Q: What does DFT (LDA) give for C2 Si1 Zr1 [P3m1]?
A: The E_form is -0.04 eV per atom.

Task: estimate the DFT-r2SCAN result for Rb2LiV3F12 [R-3m].
Answer: largest local magnetic moment (spin contribution) 1.870 Bohr magnetons

Task: estimate the MACE-MPA-0 (machine-learned potential) result for quartz (SiO2) [P3_221] (-1.5% biaxial strain in the (0001) plane).
Answer: strain energy 1.660 meV per atom and half-trace of the in-plane stress tensor (compression negative) -1.346 GPa

Q: What does DFT (LDA) give for Al4 As7 Ga3 [R3m] (R3m order with 29% unlike pairs) (remark: doubtful: it includes the strain energy of another functional's geometry)?
A: The E_form is -0.41 eV per atom.

Q: What does DFT-PBEsol give for Y4GaN5 [R3m]?
A: The V/N is 16.6 A^3/atom.

Task: estimate the MACE-MPA-0 (machine-learned potential) result for RuSi2 [Fm-3m] (on the lattice of NiSi2).
Answer: lowest q = 0 optical phonon frequency ν_opt (minus sign if imaginary) 332.6 1/cm

Task: estimate the PBE+D3(BJ) result for Nb4SSe7 [P3m1] (-2% biaxial strain in the (0001) plane).
Answer: strain energy 11.12 meV per atom and half-trace of the in-plane stress tensor (compression negative) -4.138 GPa

Q: What does DFT-PBEsol give for Al1 B3 N2 P2 [P3m1]?
A: The electron band mass is 0.47 m_e.